[TM] La2PSb (P4/mmm): volume = 30.7 Å³/atom
[GGA-PBEsol] Li2Lu2STe3 (C2): volume = 31.4 Å³/atom
[GGA-PBEsol] BaSr₅S₂Se₄ (C2/m, no. 12): volume = 29.5 Å³/atom
[GGA-PBEsol] Ba2SrNP (P4/mmm): volume = 28.4 Å³/atom